Computed values

Q: What does r2SCAN shifted to the HSE06 gap + spin-orbit coupling give for CaBiCuS₃ (P2₁/m)?
A: The refractive index for 589 nm light polarised at an angle of 10° to the a-axis is 3.28, the refractive index along the b axis at 589 nm is 3.35 and the refractive index at 589 nm at 22° to the c axis is 3.63.

Q: What does HSE06 give for NaBa₂TcH₆ (Fm3̄m)?
A: The calculated smallest direct gap is 2.43 eV and the calculated band gap with SOC is 2.13 eV.